With DFT (r2SCAN), we obtain for self-diffusion along the Σ9 (114)[1-10] symmetric tilt GB in fcc Ir (remark: this method missed its lab check) a vacancy formation energy Ev^f (Ir) of 1.19 eV and an Ir self-interstitial atom formation energy of 2.31 eV.